DFT results

Formula & Space group & Functional & Density of states effective mass for electrons [m₀] & Effective density of states in the conduction band at room temperature [cm⁻³] & Separation between the lowest conduction band and the next one of the same spin [eV] & Energy separation to the opposite-spin conduction band minimum [eV] & Hole eff. mass [m₀] & Density of states effective mass of holes [m₀] \\
\hline
RhH$_{2}$F$_{6}$ & C2/c & r²SCAN+rVV10 & 13 & 1.1e+21 & 0.00 & 1.45 & 26 & 15 \\